At the DFT-r2SCAN level, Ge2Nb2O7 (P21) shows a volume per atom of 14 Å3/atom.

At the DFT-r2SCAN level, intermetallic Yb2NiOs3 (R-3m) shows a volume per atom of 17 Å3/atom.

According to r²SCAN+U, AgCo(SeO4)2 (C2/m) has a volume per atom of 13 Å3/atom.

According to r²SCAN+U, MnGeTeO6 (P-31c) has a volume per atom of 11 Å3/atom.

At the DFT-r2SCAN level, Al3Au2IrZrHf2 (Amm2) shows a volume per atom of 18 Å3/atom.

At the DFT-r2SCAN level, intermetallic V12RhPt3 (Pmmm) shows a volume per atom of 14 Å3/atom.

According to DFT-r2SCAN, VW5Al2 (P-4m2) has a volume per atom of 15 Å3/atom.

According to DFT-r2SCAN, copper oxide (Cu3O4) (Ibam) has a volume per atom of 11 Å3/atom.